Compound	Space group	System	Functional	Result
Ni4Al	P4/mmm	-	r2SCAN+rVV10	calculated density 8.06 g/cm3; energy relative to the most stable decomposition products 8 meV atom⁻¹; atomisation energy per atom 5.00 eV/atom; density of states at the Fermi level 0.69 per eV per atom
Y₈TiSi₇O₂₈	Cm, No. 8	NSP calculation	r2SCAN0	calculated density 4.06 g/cm3